Simulation summary

AlGa2N3 (space group Imm2) by r²SCAN => largest Pockels coefficient 0.21 pm/V, largest n3r 2.39 pm/V, largest n3r over the permittivity along the field 0.26 pm/V